- BaLi2SiS3Se in P1: SG4 electron band mass 0.42 m0
- Cu₃Al₃SeS₅ in No. 157: DFT-r2SCAN electron band mass 0.31 m0